{"formula": "BiIn₃Se₆", "sg": "P2₁/m, no. 11", "case": "(010) face, 4.1 Å film", "xc": "HSE12", "calculated band gap [eV]": 2.58}
{"formula": "KLi2LuSb2", "sg": "P-3m1", "case": "(11-20) surface, 4.6 Å film", "xc": "DFT-HSE06", "conduction band minimum below the vacuum level [eV]": 2.47}
{"formula": "Ti₂SnS₆", "sg": "P-31m, no. 162", "xc": "r2SCAN+D3(BJ)", "a-axis length [angstrom]": 6.077, "c lattice constant [angstrom]": 5.783}
{"formula": "Y₃Sc₅N₈", "sg": "Pm, no. 6", "case": "V_{N}× defect (site 1 of 8), 32-atom cell, from the pure elements", "xc": "DFT-r2SCAN", "E_f [eV]": 3.81}
{"formula": "La₅InTe₄", "sg": "I4/m, no. 87", "case": "Se_{Te} defect, 1 in 16", "xc": "DFT-HSE06", "density of states N(E) averaged over approximately EF ± 0.4 eV [states/eV per atom]": 0.365}
{"formula": "zinc-blende BeTe", "xc": "DFT-r2SCAN", "a-axis length [angstrom]": 16.98, "measured": "a = 5.61 Å (sphalerite)"}
{"formula": "Ti₁₂Al₆CN₅", "sg": "P-31m, no. 162", "xc": "DFT-PBEsol", "enthalpy of formation [eV per atom]": -1.22}
{"formula": "Hf₄NO", "sg": "P-1, no. 2", "case": "Bᵢ× defect, 36-atom cell", "xc": "DFT-HSE06", "density of states N(E) averaged over approximately EF ± 0.4 eV [states/eV per atom]": 0.326}
{"formula": "KNaZn₃O₄", "sg": "Cm, no. 8", "case": "V_{O}× defect (next to 3 Zn), 27-atom cell", "xc": "DFT (LDA)", "calculated largest spacing between adjacent energy levels near the Fermi level [eV]": 1.840, "calculated gap between the highest occupied and lowest unoccupied levels [eV]": 1.840}
{"formula": "HfTi3Mo4N4", "sg": "I4mm", "xc": "MACE-MPA-0 (machine-learned potential)", "volume per atom [A^3/atom]": 12.1}
{"formula": "Zr₆NbMoC₈", "sg": "C2/m, no. 12", "case": "Nb_{Zr}× defect (site 3 of 3), 48-atom cell, from the pure elements", "xc": "DFT-HSE06", "remark": "doubtful: it includes the strain energy of another functional's geometry", "E_f [eV]": 0.62}
{"formula": "LaAgMo₂O₈", "sg": "I-4, no. 82", "xc": "DFT-PBEsol", "c13 [GPa]": 56.93, "c33 [GPa]": 111.4, "c44 [GPa]": 18.14, "Poisson's ratio (Hill)": 0.363}